DFT results

At the r2SCAN meta-GGA level, hexagonal Al₃PtSn₂Y₃ (No. 189) (cell parameters taken from Y₃CoAl₃Sn₂) shows a ρ(300 K) of 56 μΩ-cm. At the DFT-LDA level, orthorhombic NbPd₂ (No. 71) (at 4 GPa) shows a DOS within ~0.2 eV of EF of 0.578 states/eV per atom and an average vF of 5.885 10⁵ m/s. According to DFT-LDA, monoclinic O₄ScY (No. 8) (+2% (010) biaxial strain) has a strain energy Es of 6.635 meV atom⁻¹ and an average in-plane normal stress (+ tensile, − compressive) of 4.899 GPa. At the r2SCAN meta-GGA level, tetragonal Ga₃LaSc₂ (No. 123) (-0.8% (001) biaxial strain) shows a lattice parameter a of 3.441 Å, a c-axis lattice parameter of 10.62 Å, a calculated density of 5.788 g/cm^3, an average nearest-neighbor distance of 2.951 Å, a minimum first-shell distance around Ga of 2.886 Å and a distance from gallium to the furthest atom in its first coordination sphere of 3.441 Å. At the MACE-MPA-0 (machine-learned potential) level, tetragonal Al₂AuCu₅ (No. 139) shows a VRH shear modulus G of 46.40 GPa, a Young's modulus (Voigt–Reuss–Hill average) of 124.9 GPa, a stiffness matrix element C11 of 217.8 GPa, a stiffness matrix element C12 of 67.13 GPa, a stiffness matrix element C13 of 119.3 GPa and a stiffness matrix element C33 of 174.1 GPa. According to r2SCAN meta-GGA, orthorhombic CMn₂ (No. 58) (remark: without LO-TO splitting) has a highest Γ-point phonon frequency of 677 cm^-1. At the DFT (PBEsol) level, Ca2ZnO2I2 (C2/m) shows an E_f of -2.1 eV per atom. At the r2SCAN meta-GGA level, Li2PtH6 (Fm-3m) (+2.4% biaxial strain in the (001) plane) (remark: without LO-TO splitting) shows a highest Γ-point phonon frequency of 2204 cm^-1. At the r²SCAN+rVV10 level, tetragonal Co₂MgSc₃ (No. 123) shows a computed electronic band gap of 0.0 eV. According to HSE06 hybrid DFT, monoclinic GeMnPdSiSr (No. 5) (remark: doubtful) has a V/N of 20 Å3/atom. According to MACE-MPA-0 (machine-learned potential), trigonal C₂P₂Ta₃Ti (No. 156) (remark: without LO-TO splitting) has a highest Γ-point phonon frequency of 533 cm^-1. At the HSE06 hybrid DFT level, tetragonal Cd₂GaNaO₄ (No. 121) shows a V/N of 15 Å3/atom. At the AM05 level, rhombohedral CaHgI₂ (No. 166) (remark: doubtful) shows a reciprocal of the direction-averaged inverse hole effective mass of 0.689 m₀. At the DFT (PBEsol) level, monoclinic AsIn₃S₃ (No. 8) ([001] axis strained uniaxially by +3%) shows a strain energy Es of 3.405 meV atom⁻¹ and a tension-positive uniaxial stress of 1.329 GPa. According to DFT (PBEsol), tetragonal MgPd₂Sc₃ (No. 123) (cell parameters taken from Sc₃Pd₂Zn) has a phonon-limited basal-plane resistivity at 300 K of 21.36 μΩ-cm, a phonon-induced electrical resistivity in the c direction at 300 K of 61.83 μΩ-cm, an electron-phonon coupling strength λ of 0.458 and a 300 K electron mean free path of 4.664 nm. At the HSE06+BSE level, orthorhombic Hf₂N₂S (No. 71) (ε = -3.6% along [010], all other strain components zero) shows a refractive index at λ = 589 nm from the Bethe–Salpeter equation of 2.879.